DFT results

| formula | symmetry | system | method | remark | result |
|---|---|---|---|---|---|
| beta-silicon nitride | - | substitutional O on the N site, N site at Wyckoff position 2c (3-fold axis), q = +1 | hybrid DFT (HSE06) | - | O–Si distance to the 3 nearest Si neighbors 1.80 Å; spring constant along the O–Si axis for each of the 3 nearest Si atoms 5.1 eV/Å² |
| 4H-silicon carbide | P6_3mc | substitutional O on the C site, polytype: 4H, site: C (hexagonal), charge: +1, unpaired electrons: 1 | DFT (PBEsol) | from a small supercell, whose images affect the defect strongly | nearest-neighbor O–Si distance 1.87 Å; radial force constant of the shortest O–Si pair 2.0 eV/Å²; interatomic distance r(O–Si) to the 2nd through 3rd closest Si atoms 1.89 Å; radial force constant k_r between O and each of the 2nd to 3rd closest neighbouring Si atoms 1.1 eV/Å²; 4th shortest O–Si interatomic distance 2.43 Å; bond-stretching force constant k between O and its 4th closest Si atom 0.0 eV/Å² |